{"compound": "a-HfO2 (6.7 OH/nm²)", "system": "reaction [C4H9S]* + Hf(OtBu)4 → OtBu* + [C4H9S]Hf(OtBu)3 (Hf(OtBu)4 = tetrakis(tert-butoxo)hafnium) at a full inhibitor layer of butanethiol (bound by BuSH + OH* → C4H9S* + H2O; 3.3 per nm²), 1.19 nm² cell, gas at 10 Pa", "method": "transition-state theory on r2SCAN+rVV10", "remark": "not checked against measurements; crowded by its periodic images; from a constrained structure, not a true saddle; one patch of a glass that a learned potential made; the separated products may be too high; with estimated vibrations", "log10 of the net rate per site in s⁻¹ at 150 °C, for this reaction in the absence of competing ones": -17.8, "log10 of the net rate per site in s⁻¹ at 250 °C, for this reaction in the absence of competing ones": -15.8, "log10 of the net rate per site in s⁻¹ at 350 °C, for this reaction in the absence of competing ones": -14.5}
{"compound": "bare TiN(100)", "system": "reaction MoCl5 → MoCl5* (between the inhibitors) at a full inhibitor layer of 1-hexyne (bound by BuCCH → C6H9* + ½ H2; 5.6 per nm²), 1.78 nm² cell, gas at 10 Pa", "method": "transition-state theory on rev-vdW-DF2//r2SCAN+rVV10", "remark": "not checked against measurements; from a constrained structure, not a true saddle; other bonds change too; the adsorbed precursor is ionized, so this holds only at about one per cell; the inhibitors move aside, over an unknown barrier; the product can fall back, so it assumes a further step that takes 1 s; the top may be a constrained point on the way into the layer; with estimated vibrations", "log10 of the net rate per site in s⁻¹ at 250 °C, for this reaction in the absence of competing ones": -4.7, "log10 of the net rate per site in s⁻¹ at 400 °C, for this reaction in the absence of competing ones": -3.9, "log10 of the net rate per site in s⁻¹ at 550 °C, for this reaction in the absence of competing ones": -3.8}
{"compound": "amorphous Si3N4 surface with 4.3 NH2 nm⁻² and 4.3 NH nm⁻²", "system": "reaction N-H* + Ru(tmm)(CO)3 → N-Ru(CO)3(tmm·H)* (Ru(tmm)(CO)3 = tricarbonyl(trimethylenemethane)ruthenium) at a full inhibitor layer of butylamine (bound by BuNH2 → C4H11N*; 1.7 per nm²), less one molecule per cell,, 1.16 nm² cell, gas at 10 Pa", "method": "transition-state theory on ωB97M-V//r2SCAN+rVV10", "remark": "not checked against measurements; a lower path may exist; from a constrained structure, not a true saddle; its edge-sharing tetrahedra may be unusually reactive; one patch of a glass that a learned potential made; the product can fall back, so it assumes a further step that takes 1 s; the slab has a lower form; the true top may be higher; with estimated vibrations", "log10 of the net rate per site in s⁻¹ at 150 °C, for this reaction in the absence of competing ones": -12.2, "log10 of the net rate per site in s⁻¹ at 250 °C, for this reaction in the absence of competing ones": -12.5, "log10 of the net rate per site in s⁻¹ at 350 °C, for this reaction in the absence of competing ones": -12.6}
{"compound": "a-SiO2 (4.1 OH/nm²)", "system": "reaction [CH3O3S]* + Ru(tmm)(CO)3 → [CH3O3S]Ru(tmm)(CO)2* + CO (Ru(tmm)(CO)3 = tricarbonyl(trimethylenemethane)ruthenium) at a full inhibitor layer of methanesulfonic acid (bound by MeSO3H + OH* → CH3SO3* + H2O; 3.4 per nm²), 1.45 nm² cell, gas at 10 Pa", "method": "transition-state theory on rev-vdW-DF2//r2SCAN+rVV10", "remark": "not checked against measurements; from a constrained structure, not a true saddle; one patch of a glass that a learned potential made; the slab has a lower form; with estimated vibrations", "log10 of the net rate per site in s⁻¹ at 150 °C, for this reaction in the absence of competing ones": -24.0, "log10 of the net rate per site in s⁻¹ at 250 °C, for this reaction in the absence of competing ones": -19.7, "log10 of the net rate per site in s⁻¹ at 350 °C, for this reaction in the absence of competing ones": -16.8}